{"formula": "GeSi3O8", "sg": "Cmmm", "case": "+0.8% biaxial strain in the (001) plane", "xc": "DFT-PBEsol", "cell length a [Å]": 6.036, "b [Å]": 6.083, "cell parameter along the c axis [Å]": 5.442, "density [g/cm^3]": 4.735, "mean nearest-neighbor separation [Å]": 1.779, "shortest bond length from Si to its first coordination sphere [Å]": 1.762}